First-principles data

[LDA] 8-formula-unit anatase TiO2 cell containing 2 Al_Ti and 1 oxygen vacancy (V_O), lowest arrangement found, (101) film at -2% biaxial strain, space group P1, the ideal anatase cell's axes (remark: the same calculation in r2SCAN+rVV10 missed its lab check; the anatase cell may be better seen as another phase, as it has trigonal-prismatic sites; the anatase cell is partly reconstructed; functionals give different space groups; for one orientation of the dopants; r2SCAN+rVV10 missed a lab check of how strain shifts anatase's soft mode): soft-mode share of the ionic permittivity along c = 0.10
[LDA] Ce-substituted rutile TiO2 (4 Ce_Ti per 8-f.u. cell), disorder modeled by one unstressed quasirandom cell, P1 space group, ideal rutile frame with b ≥ a (remark: the same calculation in r2SCAN+rVV10 missed its lab check; the rutile cell is partly reconstructed; the cell is polar, so this may be a frozen ferroelectric's response; undoped rutile TiO2 comes out much too soft): soft-mode share of the ionic permittivity along c = 0.18
[r2SCAN+rVV10] Ca-doped SrTiO3 perovskite (3 Ca replacing Sr per 8 f.u.), single SQS cell, stress σ = 0, SG Pm, pseudocubic setting with a ≤ b ≤ c (remark: this method missed its lab check; the perovskite cell's tilts and polarity may come from its cation order; the cell is polar, so this may be a frozen ferroelectric's response; omits the quantum motion that keeps real SrTiO3 non-polar): soft-mode share of the ionic permittivity along c = 0.13